Calculated properties

pre-reaction complex of the gas-phase ligand exchange SiH3N(CH3)2 + AlCl3 → SiH2ClN(CH3)2 + AlHCl2, singlet; ωB97M-V//ωB97X-D3(BJ) (remark: not checked against measurements); H(298 K) − ΣH(free reactants, 298 K): -157.9 kJ/mol